TaC (Fm$\bar{3}$m), iodine trapped by the carbon vacancy
functional: DFT-r2SCAN
remark: not checked against measurements; the small cell strains the interstitial, raising its energy; the small cell strains the trapped impurity, raising its energy
log10 of the vacancy-to-host-atom ratio at which half of the iodine is trapped at 100 °C: -71.1
log10 of the vacancy-to-host-atom ratio at which half of the iodine is trapped at 400 °C: -39.1
log10 of the vacancy-to-host-atom ratio at which half of the iodine is trapped at 800 °C: -24.2

C (Fd-3m), Al on C's site next to S on C's site, in its lowest form at each charge
functional: DD-r2SCAN
relaxation volume (charge state -1, electron reservoir at the VBM): 18.9 Å³
relaxation volume (charge state -1, electron reservoir at the CBM): 18.1 Å³
biaxial strain coefficient of the defect formation energy ((001) plane, tensile positive), lowest value over all orientations, charge state -1, Fermi energy at the valence-band edge: -1272 meV/%
max. slope of formation energy vs. (001) biaxial tensile strain across orientational variants of the defect, q = -1, E$_F$ = VBM: -850 meV/%
dE_f/dε for uniaxial stress ∥ [110] (ε > 0 in tension, q = -1, E$_F$ = E$_{VBM}$, min. over orientations): -933 meV/%
max ∂E$_{form}$/∂ε for [110] uniaxial stress, tension positive, maximum taken over orientations, charge state q = -1, ε$_F$ = VBM: -326 meV/%

a free-standing (101) film of 8 cation layers cut from polar orthorhombic (Pca21) ZrO2, polar axis c, with 1 H2O taken up on each face per 37 Å² cell
functional: PBEsol on r2SCAN+rVV10 geometries
remark: not checked against measurements; it may have no barrier to the lower form; sensitive to the arrangement of H; only metastable
vacuum level (VL) offset of the +P face with respect to the −P face: -1.45 eV

dissociation of adsorbed Ir(CH$_2$CHCH$_2$)$_3$ into adsorbed Ir(CH$_2$CHCH$_2$)$_2$(CH$_2$CCH$_2$) and H on NH-precovered Ir(111) (5.6 NH per nm²), slab cell with a surface area of 1.61 nm²
functional: harmonic transition-state theory on optB88-vdW//rev-vdW-DF2
remark: the same calculation in rev-vdW-DF2 missed its lab check on clean surfaces' barriers; the layer has a lower arrangement that the search missed; the search may have missed a lower arrangement of the layer; any barrier to entering the layer is left out; may be too fast, as any rise to the separated fragments isn't counted
log₁₀ of the reaction probability per gas-surface collision at 300 °C, without blocking by the layer: -4.8